DFT results

At the vdW-DF3-opt2 level, Sc2GeTe4 [R-3m] shows a density of 5.56 g/cm³ and an energy above competing phases of 59 meV/atom.

At the r2SCAN+D4 level, enargite-type Cu3PS4 shows a density of 4.30 g/cm³ and an energy above competing phases of -71 meV/atom.

According to r2SCAN, CaBe2Ge2-type PrNi2As2 has a density of 8.11 g/cm³, an energy above competing phases of -5 meV/atom and a states at Fermi level of 0.35 per eV per atom.

In experiments on Mn2SiS4 (phase not stated), the density is 3.17 g/cm³ (orthorhombic, X-ray density). According to r2SCAN, olivine-type Mn2SiS4 [Pnma] has a density of 3.21 g/cm³, an energy above competing phases of -5 meV/atom and a cohesive energy of 4.25 eV/atom.

According to r2SCAN+rVV10, CdIn2GeN4 [I-42m] has a density of 6.88 g/cm³, an energy above competing phases of 12 meV/atom and a cohesive energy of 3.86 eV/atom.

According to r2SCAN+rVV10, AuInTe2 [R-3m] has a density of 8.99 g/cm³, an energy above competing phases of 90 meV/atom, a cohesive energy of 3.06 eV/atom and a states at Fermi level of 0.53 per eV per atom.

At the r2SCAN level, YTaC2 [R-3m] shows a density of 9.27 g/cm³, an energy above competing phases of -13 meV/atom, a cohesive energy of 7.46 eV/atom and a states at Fermi level of 0.14 per eV per atom.

According to r2SCAN, UIr2Ge2 [P4/nmm] has a density of 14.21 g/cm³, an energy above competing phases of -15 meV/atom, a cohesive energy of 6.14 eV/atom and a states at Fermi level of 0.65 per eV per atom.

According to r2SCAN+rVV10, AlGeSe [R-3m] has a density of 4.08 g/cm³, an energy above competing phases of 12 meV/atom and a cohesive energy of 4.08 eV/atom.

According to r2SCAN+rVV10, Sc3Pd4Ge4 [Immm] has a density of 7.59 g/cm³, an energy above competing phases of 10 meV/atom, a cohesive energy of 5.12 eV/atom and a states at Fermi level of 0.53 per eV per atom.

According to r2SCAN, La2ZnFeO6 [R-3] has a density of 7.05 g/cm³, an energy above competing phases of -12 meV/atom and a cohesive energy of 5.77 eV/atom.

At the r2SCAN+rVV10 level, Bi5Se5S2 [C2/m] shows a density of 7.42 g/cm³, an energy above competing phases of 61 meV/atom, a cohesive energy of 3.05 eV/atom and a states at Fermi level of 0.28 per eV per atom.

Experiment gives RbHSeO4 (III, triclinic, P1) a density of 3.38 g/cm³ (298 K, X-ray). At the r2SCAN+rVV10 level, RbHSeO4 [P2_12_12_1] shows a density of 3.54 g/cm³, an energy above competing phases of -16 meV/atom and a cohesive energy of 3.70 eV/atom.

According to r2SCAN+rVV10, ordered PbSe0.75S0.25 [P4/mmm] has a density of 8.06 g/cm³, an energy above competing phases of 7 meV/atom and a cohesive energy of 3.61 eV/atom.

In experiments on Lu2Ti2O7 (Fd-3m), the density is 7290 kg/m³. At the r2SCAN level, pyrochlore Lu2Ti2O7 shows a density of 7.41 g/cm³, an energy above competing phases of 19 meV/atom and a cohesive energy of 7.04 eV/atom.

According to r2SCAN+rVV10, KTa2Te4 [C2/m] has a density of 7.33 g/cm³, an energy above competing phases of 5 meV/atom, a cohesive energy of 4.56 eV/atom and a states at Fermi level of 0.48 per eV per atom.